First-principles data

Within PBEsol on HSE06 geometries, a substitutional nitrogen impurity at the oxygen site complexed with a zinc-on-gallium antisite in monoclinic InGaZnO$_{4}$ (P2/m) (Ga and Zn ordered in rows, charge +1, spin 1/2, on the O site with 2 Ga and 2 Zn at a mean 1.99 Å, about Cs symmetry, nucleus: Zn with 4 O at 1.98 to 2.20 Å and 1 N at 2.20 Å, 2.2 Å from the atom with the most spin, mean of 2 alike) (remark: this charge is never the stable one) is found to have a quadrupole coupling eQVzz/h of ⁶⁷Zn of 20.1 MHz and a net spin on the atom (in its Voronoi cell) of 0.038 electrons.
An oxygen interstitial in ZnO (charge +1, spin 1/2, about C1 symmetry, nucleus: Zn with 4 O at 1.91 to 2.07 Å, 2.07 Å from the atom with the most spin, mean of 2 alike) was studied in r2SCAN on HSE06 geometries, where its quadrupole coupling eQVzz/h of ⁶⁷Zn equals 38.2 MHz and its net spin on the atom (in its Voronoi cell) equals 0.009 electrons.